Calculated properties

## EI fragmentation Ga(SiH₃)₃ + e⁻ → [SiH₃]⁺ + Ga(SiH₃)₂ + 2e⁻ (gas phase)
CCSD(T)//ωB97X-D3(BJ) results
remark: not checked against measurements
thermochemical threshold at 0 K: 10.93 eV

## zinc-blende InP, Hᵢ, C3v-symmetric defect, net charge +1
RPBE at r²SCAN's lattice results
remark: further local modes may be missing
bond length r(H–P) at the defect centre (64-site cell, one-point Brillouin-zone sampling): 1.426 angstrom

## Mo solute at the Rh Σ5(310)[001] STGB (fcc), solute in place of Rh, solute density per area 1.09 nm⁻²
PBEsol + Landauer transport results
remark: the same calculation in r2SCAN missed its lab check on pure metals' clean boundaries; may not be converged
segregation-induced change in GB specific resistance: 0.027 fΩ m²
specific resistance: 0.570 fΩ m²
average electron reflection coefficient: 57.3 %
area-normalized Landauer conductance: 1.005 ×10¹⁵ S/m²

## non-crystalline In–Ga–Zn oxide with [In]:[Ga]:[Zn] = 4:2:3, In atom (with a share of the trapped electrons; neighbours O at 2.07, 2.09, 2.13 and 2.61 Å; nearest metal In at 2.75 Å; 3.02 Å from the defect) at interstitial H (charge -1; as a hydroxyl; nearest metals In at 2.6 Å, In at 2.7 Å, In at 3.0 Å, Zn at 3.0 Å and In at 3.2 Å)
r2SCAN results
remark: not checked against measurements; a learned potential made the glass; metals trap two of the electrons, and in HSE06 such forms are almost never as stable as charge +1; without the cell's charged background, about 0.2 eV higher per unit of positive charge; with the core hole its sign may differ
initial-state chemical shift of the In 1s binding energy from its mean in the defect-free film: -0.05 eV
initial-state ΔBE(In 1s) vs. the same atom without the defect: 0.27 eV

## an isolated pair of neutral Ca and Ti atoms, lowest electronic state found, relative to the separate atoms
scalar-relativistic CCSD(T) results
remark: not checked against measurements
pair interaction energy at an interatomic distance of 0.25 Å: 5374.1 eV
pair interaction energy at an interatomic distance of 0.3 Å: 3530.1 eV
pair interaction energy at an interatomic distance of 0.35 Å: 2409.8 eV
pair interaction energy at an interatomic distance of 0.4 Å: 1689.0 eV
pair interaction energy at an interatomic distance of 0.45 Å: 1219.2 eV
pair interaction energy at an interatomic distance of 0.5 Å: 907.8 eV

## wurtzite-phase Ga₀.₇₅Sc₀.₂₅N in which 4.17% vacancies on the cation sublattice are compensated by 4.17% vacancies on the nitrogen sublattice, σ = 0, single SQS configuration, Ga₃₄Sc₁₂N₄₆
HSE06 results
remark: this method missed its lab check
calculated energy band gap (counting any defect levels): 2.6 eV

## α-Al₂O₃, (Ge_Al + V_Al) complex, charge +1, spin 3/2, about C3 symmetry, nucleus: Al with 6 O at 1.84 to 1.99 Å, 1.87 Å from the atom with the most spin, mean of 3 alike
DD-PBE0 on HSE06 geometries results
remark: a state with opposed spins is lower; the ground state is unsure; the isotropic part lacks core polarization
²⁷Al isotropic hyperfine coupling constant: -6.70 MHz
axial hyperfine coupling constant b of ²⁷Al with A∥ = a + 2b: 0.44 MHz

## adsorbate-free Mo (110) facet, O atom (bonded to C, and to 2 Mo of the surface; one of 2 alike) of intact adsorbed tricarbonyl(2,3-dimethylbutadiene)ruthenium, adsorbate coverage of 0.89 per nm²
r²SCAN ΔSCF on r²SCAN+rVV10 geometries results
remark: not checked against measurements; at best metastable, as a reacted form is lower
work-function-corrected O 1s binding-energy shift (φ of the adsorbate-free surface added) relative to C-bound O in the free Ru(dmbd)(CO)₃ molecule: -3.19 eV
initial-state part of the O 1s shift (relative to O bonded to C in gaseous Ru(dmbd)(CO)3, after adding the adsorbate-free surface's work function): -0.13 eV
final-state (screening) part of the O 1s shift (relative to O bonded to C in gaseous Ru(dmbd)(CO)3, after adding the adsorbate-free surface's work function): -3.06 eV

## zinc-blende GaP, Ni_Ga
r²SCAN with HSE06 band edges results
remark: less sure for a partly filled d or f shell; this method missed its lab check
(-1/0) CTL above the VBM: 0.66 eV
(-1/0) CTL below the CBM: 1.60 eV
(-2/-1) CTL above the VBM: 1.61 eV
(-2/-1) CTL below the CBM: 0.64 eV
observed: GaP (F-43m): defect level above the valence band 0.51 eV (for Ni, acceptor, one of two levels), defect level below the conduction band 0.82 eV (for Ni, acceptor, one of two levels), defect level above the valence band 1.55 eV (for Ni, double acceptor (2-/-), substitutional on cation site), defect level below the conduction band 0.82 eV (for Ni, second acceptor, substitutional, DLTS and transient capacitance)

## the reaction MoH2Cp2* → MoHCp2* + H* on Si-terminated tetragonal MoSi2(112)
r²SCAN+rVV10//rev-vdW-DF2 results
remark: this method puts whole depositions too far uphill
ΔE of reaction with adsorbates at infinite separation: -1.05 eV

## non-crystalline In–Ga–Zn oxide with [In]:[Ga]:[Zn] = 1:3:6, O atom (bonded to 1 In, 1 Ga and 1 Zn; 3.33 Å from the defect) at interstitial H (charge +1; as a hydroxyl; nearest metals Ga at 2.4 Å, Zn at 2.6 Å, Zn at 2.7 Å, Zn at 2.8 Å and Ga at 3.2 Å)
HSE06 on r²SCAN geometries results
remark: such values missed their lab check; a learned potential made the glass
¹⁷O quadrupolar coupling constant C_Q: 3.91 MHz

## pyridine adsorbed on bare C54-TiSi2(001), intact molecule, surface coverage 0.64 nm^-2
r²SCAN+rVV10 results
remark: the thin slab distorts; the surface is metastable, as it has a lower form
shortest C-Ti bond length between adsorbate and surface: 2.53 angstrom
shortest N-Ti bond length between adsorbate and surface: 2.29 angstrom
shortest C-Si bond length between adsorbate and surface: 1.97 angstrom
shortest N-Si bond length between adsorbate and surface: 1.96 angstrom
largest change in d(C–N) from the free to the adsorbed molecule: 0.157 angstrom
largest C-C bond length change, adsorbed minus free molecule: 0.100 angstrom